CdSb2SeSCl2 in Cm, #8 by PBEsol -> average Cd-site bond length (12 nearest neighbors) 3.389 Å